Task: estimate the HSE06 result for Li3Fe3CrO8 (space group C2/m).
Answer: calculated bandgap 2.03 eV

Task: estimate the r2SCAN result for Ag1 F9 Pb2 Rb3 (space group P-3m1, trigonal).
Answer: formation energy per atom -2.44 eV per atom

Q: What does r2SCAN+rVV10 give for Cs5PdO2Se (space group P4/mmm)?
A: The magnetization is 0.036 T and the spin polarization at the Fermi level is -100 %.

Task: estimate the r2SCAN result for Ga1 O13 Pb4 Sb3 (space group R3m, rhombohedral).
Answer: conduction-band effective mass 0.29 m₀

Q: What does r2SCAN+rVV10 give for Ba2 Ga1 Pt1 (space group R3m, rhombohedral)?
A: The K0 is 16 GPa.

Q: What does r2SCAN give for SrPd3P (space group P4mm)?
A: The ħω_p (intraband, unscreened) is 3.70 eV, the percentage of solar radiation absorbed by an opaque slab is 50 %, the visible light transmittance of a 10 nm film is 27 %, the spectral width of the hyperbolic regime is 0.00 eV and the mean imaginary dielectric constant ε₂ due to interband transitions at wavelengths of 800 to 2500 nm is 15.

Q: What does HSE06 give for B2 K3 O6 Sr1 (space group P-3m1, trigonal)?
A: The maximum absolute site-projected moment within O spheres is 0.12 μ_B.

Task: estimate the HSE06 result for Cd1 Cl6 In2 Mg1 (space group P4mm, tetragonal).
Answer: calculated Eg^dir 3.71 eV and calculated electronic band gap Eg with SOC included 3.43 eV

Q: What does r2SCAN give for Al1 Cu6 Hf1 (space group Pmm2, orthorhombic)?
A: The bulk resistivity times mean free path along the axis where the product is largest is 19.9 ×10⁻¹⁶ Ω m².

Q: What does r2SCAN give for Ni1 Pt4 V1 (space group C2/m, monoclinic)?
A: The V-site Vzz is 2.23 ×10²¹ V/m², the EFG asymmetry parameter η at the V site is 0.08, the absolute value of eQV_zz/h at the vanadium nucleus is 2.81 MHz, the highest nuclear quadrupole resonance frequency of vanadium is 0.601 MHz, the Ni-site Vzz is -1.57 ×10²¹ V/m² and the EFG asymmetry parameter η at the Ni site is 0.45.

Q: What does r2SCAN give for Al2 Au5 Y1 (space group Immm, orthorhombic)?
A: The reflectivity for light of wavelength 450 nm is 51 %, the reflectivity for light of wavelength 550 nm is 64 %, the reflectivity for light of wavelength 633 nm is 73 % and the reflectivity for light of wavelength 650 nm is 73 %.

Q: What does r2SCAN+rVV10 give for Br2 Cl2 Re1 (space group C2/m, monoclinic)?
A: The max. atomic-sphere spin moment ms is 1.05 μ_B.